First-principles data

When an N atom (in C2H7NOSb; bonded to 2 C and Sb; accepting an H bond from O) of the adsorbed product of the step O-Sb(NMe2)2* + H2O → O-Sb(NMe2)(OH)* + HNMe2 (earlier: Sb(NMe2)3 binds at O-H and loses NMe2 as HNMe2) on low-cristobalite SiO<sub>2</sub> (101) facet terminated by single silanols at 4.9/nm² (coverage 0.61 per nm²) is calculated with r2SCAN on r2SCAN+rVV10 geometries (remark: the product may have lower forms), the Bader charge on N in the ground state is -1.28 e.

We ran r2SCAN on HSE06 geometries on Nb on Hf's site next to Y on Hf's site in monoclinic HfO2 (P21/c) (charge +1, spin 1/2, about C1 symmetry, nucleus: Hf with 7 O at 2.03 to 2.29 Å, 2.14 Å from the atom with the most spin) and found that its ∫(ρ↑ − ρ↓) dV over the atom's Voronoi cell is -0.014 electrons.